Within DFT-r2SCAN, Ar at the bcc Mo Σ11 (332)[1-10] symmetric tilt boundary (preferred segregation site, areal solute density 1/0.93 nm⁻²) is found to have a shortest Ar-Mo distance from the solute of 2.57 Å, a net Bader charge of the Ar solute of -0.23 e and a volume of the Voronoi polyhedron around the Ar solute of 19.0 Å³.